Simulation summary

RbTlCu2I4 (I222) by DFT-r2SCAN -> formation energy -0.78 eV per atom
CsYS2O8 (P-3m1) by RS-DDH -> calculated band-gap energy 9.52 eV
Y3Rh2Ag (P4/mmm), (001)-plane biaxial strain: +1.5%, cell clamped out of plane by WC -> direction-averaged in-plane stress σ_ip (positive for tension) 3.143 GPa
BaAsH (P21/m) by PBEsol0+SOC -> bulk modulus K 34 GPa
Sr2La2O2S3 (C2/m) by DFT (LDA) -> calculated band-gap energy 2.12 eV
NbW3 (P4/mmm) by DFT-r2SCAN -> calculated density 16.39 g/cm³, mean nearest-neighbour distance 2.768 Å, unit-cell edge length a 4.519 Å, lattice parameter c 3.197 Å, ⟨d⟩ from the Nb site to its 8 NNs 2.768 Å
AlCl3 (R-3), under 4.5 GPa pressure by vdW-DF2 -> lowest zone-center optical phonon frequency (negative if imaginary) 130.7 1/cm
NiMoO3 (R-3), (0001)-plane biaxial strain: +2%, cell clamped out of plane by DFT-r2SCAN -> net magnetization 0.20 μB/atom
CuAl2Se3Br (Cm), at the lattice parameters of CuAl2Se3I by B3PW91 -> calculated band-gap energy 2.64 eV
TaNS (C2/m) by TASK -> conduction-band effective mass 1.33 m_0
Cs6OS2 (P-3m1) by DFT-PBEsol -> C33 28.05 GPa, C44 4.63 GPa, isotropic Poisson ratio (VRH) 0.338, polycrystalline longitudinal sound velocity 2.449 km s⁻¹, polycrystalline shear wave velocity 1.213 km s⁻¹, Debye temperature (elastic) 124.1 K
Ag2UO4 (I4/mmm) by DFT-HSE06 -> C13 65.18 GPa, C33 144.2 GPa, C44 13.84 GPa, isotropic Poisson ratio (VRH) 0.372
Mn3HgTe4 (Pm) by TM (remark: not the ground state) -> net magnetization 1.87 μB/atom
L12 NiAu3 by EAM (force field) -> lowest zone-center optical phonon frequency (negative if imaginary) 82.92 1/cm
Rh2PdAl3 (P4/mmm) by DFT-HSE06 -> electronic DOS in a window of about ±0.2 eV centered on the Fermi energy 0.228 states/eV per atom
YScPdCu (Amm2) by optB88-vdW (remark: doubtful: it includes the strain energy of another functional's geometry) -> formation energy -0.62 eV per atom
In6SbAs5 (Cm) by PET-MAD-S 1.6 (machine-learned potential) (remark: without LO-TO splitting) -> highest-frequency Γ mode without LO–TO splitting 256 1/cm
MnGe2I6 (C2/m) by r2SCAN+rVV10 -> formation energy -0.75 eV per atom
MoSSe (Cm) by GFN1-xTB (tight binding) (remark: doubtful: it relaxed to a cell whose proportions differ from the given one's by over 8%) -> volume 18.8 Å³ per atom
InAlPSb (R3m), uniaxially strained by +2.4% along [1-100] by SOGGA -> strain energy per atom 2.988 meV atom⁻¹, axial stress under uniaxial loading (tensile positive) 1.671 GPa
Ag3RbS2 (P-4m2), at 0.5 GPa by DFT (LDA) -> lowest zone-center optical phonon frequency (negative if imaginary) -64.98 1/cm
In4AlPAs4 (Imm2), uniaxially strained by +3% along [100] by DFT-HSE06 -> volume 27.1 Å³ per atom
SnBiSe3 (R-3) by r2SCAN+rVV10 (remark: doubtful: the gap is so narrow that the bands may be inverted) -> conduction-band effective mass 0.10 m_0
C15b MgSnCu4 by DFT-PBEsol -> formation energy -0.15 eV per atom
MnTe2 (P6_3/mmc) by rVV10 (remark: not the ground state) -> bulk modulus K 35 GPa [experiment: MnTe2 (pyrite, Pa-3): bulk modulus 32.4 GPa]
InSbS4 (P2/m), uniaxially strained by -0.5% along [010] by MACE-MPA-0+D3(BJ) (machine-learned potential) (remark: doubtful: it relaxed to a cell whose proportions differ from the given one's by over 8%) -> strain energy per atom 0.166 meV atom⁻¹, axial stress under uniaxial loading (tensile positive) -0.496 GPa
K2AgOI (P4/mmm) by DFT-PBEsol -> formation energy -1.07 eV per atom
Ga6AlP3As4 (R3m) by PET-OMAD-S (machine-learned potential) -> volume 21.6 Å³ per atom
Heusler ZrRu2Sn by DFT-r2SCAN -> volume 16.6 Å³ per atom
MgCd2HgSe4 (Pmm2) by DFT-PBEsol -> formation energy -0.63 eV per atom
Pt2CuZn5 (I4/mmm) by DFT-PBEsol (remark: without LO-TO splitting) -> highest-frequency Γ mode without LO–TO splitting 225 1/cm
fluorite-type CrO2 by DFT-PBEsol -> formation energy -1.74 eV per atom [experiment: CrO2 (P42/mnm): formation enthalpy -582 kJ/mol (298 K)]